DFT results

Pu$_2$ThCeN$_4$ in No. 10 by DFT (r2SCAN) -> electronic density of states N(E$_F$) with SO coupling 0.52 per eV per atom
NpPu2N3 in Immm by DFT (r2SCAN) -> electronic density of states N(E$_F$) with SO coupling 0.95 per eV per atom
InPd$_2$Pu$_2$ in No. 127 by DFT (r2SCAN) -> electronic density of states N(E$_F$) with SO coupling 1.09 per eV per atom
Ir2In3 in Immm by DFT (r2SCAN) -> electronic density of states N(E$_F$) with SO coupling 0.41 per eV per atom
Al$_5$Au$_2$Ca in No. 71 by DFT (r2SCAN) -> electronic density of states N(E$_F$) with SO coupling 0.29 per eV per atom
Ca2AuZnSn2 in P-6m2 by DFT (r2SCAN) -> electronic density of states N(E$_F$) with SO coupling 0.49 per eV per atom
GaSb$_2$O$_6$ in No. 136 by DFT (r2SCAN) -> electronic density of states N(E$_F$) with SO coupling 0.18 per eV per atom
Ba4AlBi4 in P42/nmc by r²SCAN+rVV10 -> electronic density of states N(E$_F$) with SO coupling 0.43 per eV per atom
AuPdLaSr in No. 38 by DFT (r2SCAN) -> electronic density of states N(E$_F$) with SO coupling 0.66 per eV per atom
Au$_2$YSb in No. 139 by DFT (r2SCAN) -> electronic density of states N(E$_F$) with SO coupling 0.38 per eV per atom
Ta4WIr5 in P4/mmm by DFT (r2SCAN) -> electronic density of states N(E$_F$) with SO coupling 0.70 per eV per atom, cohesive energy including spin-orbit coupling 7.53 eV/atom
Hf5Ge3B in P63/mcm by DFT (r2SCAN) -> electronic density of states N(E$_F$) with SO coupling 0.52 per eV per atom
Ir$_3$CrY$_2$ in No. 166 by DFT (r2SCAN) -> electronic density of states N(E$_F$) with SO coupling 0.67 per eV per atom, cohesive energy including spin-orbit coupling 5.88 eV/atom
Yb4Rh7Sb6 in Im-3m by DFT (r2SCAN) -> electronic density of states N(E$_F$) with SO coupling 2.20 per eV per atom
SnSc$_4$Te$_3$ in No. 139 by r²SCAN+rVV10 -> electronic density of states N(E$_F$) with SO coupling 0.50 per eV per atom
MnCo3Pt4 in Pmma by DFT (r2SCAN) -> electronic density of states N(E$_F$) with SO coupling 0.54 per eV per atom, cohesive energy including spin-orbit coupling 4.96 eV/atom
IrMgSb in No. 216 by DFT (r2SCAN) -> electronic density of states N(E$_F$) with SO coupling 0.59 per eV per atom
NiAsTe in No. 31 by DFT (r2SCAN) -> electronic density of states N(E$_F$) with SO coupling 0.56 per eV per atom
CaAu8Ga2 in C2/m by DFT (r2SCAN) -> electronic density of states N(E$_F$) with SO coupling 0.26 per eV per atom
SnBa$_2$GeSe$_5$ in No. 36 by r²SCAN+rVV10 -> electronic density of states N(E$_F$) with SO coupling 0.25 per eV per atom
SnCuPtSc in No. 216 by DFT (r2SCAN) -> electronic density of states N(E$_F$) with SO coupling 0.33 per eV per atom
HfMg$_2$Sc$_2$ in No. 139 by DFT (r2SCAN) -> electronic density of states N(E$_F$) with SO coupling 0.73 per eV per atom, cohesive energy including spin-orbit coupling 3.53 eV/atom
YIrGa3 in P21/m by DFT (r2SCAN) -> electronic density of states N(E$_F$) with SO coupling 0.37 per eV per atom
SnInPt$_2$Ca in No. 129 by DFT (r2SCAN) -> electronic density of states N(E$_F$) with SO coupling 0.51 per eV per atom
Al$_3$OsY$_{10}$ in No. 194 by DFT (r2SCAN) -> electronic density of states N(E$_F$) with SO coupling 0.76 per eV per atom, cohesive energy including spin-orbit coupling 4.53 eV/atom
Au$_4$Cu$_8$Ge in No. 25 by DFT (r2SCAN) -> electronic density of states N(E$_F$) with SO coupling 0.31 per eV per atom
Ir$_2$V$_3$Ta$_3$ in No. 25 by DFT (r2SCAN) -> electronic density of states N(E$_F$) with SO coupling 0.47 per eV per atom, cohesive energy including spin-orbit coupling 6.65 eV/atom
Co4PdPt5 in P4/mmm by DFT (r2SCAN) -> electronic density of states N(E$_F$) with SO coupling 0.75 per eV per atom
InAu$_4$Ca in No. 65 by DFT (r2SCAN) -> electronic density of states N(E$_F$) with SO coupling 0.33 per eV per atom
Ga$_4$Ir$_5$Ti in No. 123 by DFT (r2SCAN) -> electronic density of states N(E$_F$) with SO coupling 0.50 per eV per atom
Pt$_{12}$Mn$_3$Si in No. 123 by DFT (r2SCAN) -> electronic density of states N(E$_F$) with SO coupling 0.70 per eV per atom, cohesive energy including spin-orbit coupling 5.20 eV/atom
IrRuLa$_4$ in No. 65 by DFT (r2SCAN) -> electronic density of states N(E$_F$) with SO coupling 0.66 per eV per atom, cohesive energy including spin-orbit coupling 5.12 eV/atom